4H-SiC, Mg substitutional on Si (Mg_{Si}), 4H polytype, charge 0, spin 1, on the quasi-cubic site of Si, about Cs symmetry, nucleus: Si with 4 C at 1.86 to 1.90 Å, 1.86 Å from the atom with the most spin
functional: HSE06
remark: the isotropic part lacks core polarization
smallest-magnitude principal value of the ²⁹Si hyperfine tensor: 14.2 MHz
middle principal silicon-29 HFC value by magnitude: 14.3 MHz
²⁹Si HF tensor principal value A_ii (largest in magnitude): 14.6 MHz

reaction Ru(CH2CHCHCH2)(CO)3(g) + 11/2 O2(g) → Ru(s) + 4 CO2(g) + 3 CO(g) + 3 H2O(g)
functional: r2SCAN+rVV10//rev-vdW-DF2
remark: this method missed its lab check, putting depositions too far uphill
reaction energy (electronic): -20.35 eV
Δ_rG at 200 °C, p_i = 1 bar for every gas: -22.59 eV
Δ_rG at 300 °C, p_i = 1 bar for every gas: -23.05 eV
Δ_rG at 400 °C, p_i = 1 bar for every gas: -23.52 eV